Computed values

[DFT-HSE06] La3PdPt3Ga4 in Imm2, #44: theoretical band gap = 0.00 eV